Computed values

Compound & System & Theory & Result \\
\hline
gaseous MoCl5(AsH3) & name: (arsine)pentachloromolybdenum & ωB97X-D3(BJ) & center-to-ligand d$_{min}$(Mo–Cl) 2.212 Å; maximum centre-to-ligand Mo–Cl distance 2.304 Å; r(Mo-As) 2.623 Å; narrowest As–Mo–Cl angle 76 °; maximum As-Mo-Cl angle 174 °; Cl-Mo-Cl bond angle (min.) 87 ° \\
gaseous MoCl5(SH) & name: pentachloro(sulfanyl)molybdenum & ωB97X-D3(BJ) & center-to-ligand d$_{min}$(Mo–Cl) 2.260 Å; maximum centre-to-ligand Mo–Cl distance 2.295 Å; r(Mo-S) 2.309 Å; Cl-Mo-Cl bond angle (min.) 84 °; maximum Cl-Mo-Cl angle 159 °; narrowest Cl–Mo–S angle 73 ° \\
gaseous MoCl3(NEt2)⁻ & quartet, anion of: trichloro(diethylamido)molybdenum & ωB97X-D3(BJ) & center-to-ligand d$_{min}$(Mo–Cl) 2.352 Å; maximum centre-to-ligand Mo–Cl distance 2.410 Å; r(Mo-N) 1.935 Å; Cl-Mo-Cl bond angle (min.) 97 °; maximum Cl-Mo-Cl angle 146 °; narrowest Cl–Mo–N angle 96 ° \\
gaseous MoCl5(NHMe2) & - & PBE0-D3(BJ) & shortest centre–ligand Mo–Cl bond length 2.218 Å; max. Mo-Cl bond length (central atom to ligand) 2.313 Å; Mo-N bond length (central atom to ligand) 2.352 Å; intrinsic atomic orbital (IAO) charge of the central Mo atom 1.24 e; Bader charge of the central Mo atom 2.15 e \\